First-principles data

overall reaction RhH(PF₃)₄(g) + (9/2)O₃(g) → Rh(s) + 4POF₃(g) + (9/2)O₂(g) + (1/2)H₂O(g) by CCSD(T) with measured sublimation enthalpies → change in enthalpy on reaction, ΔH, at 298 K -18.58 eV
the reaction Ru(C2H5)Cp(CO)2(g) + 19/2 O2(g) → Ru(s) + 7 CO2(g) + 2 CO(g) + 5 H2O(g) by ωB97M-V with measured sublimation enthalpies (remark: this method missed its lab check) → change in enthalpy on reaction, ΔH, at 298 K -40.61 eV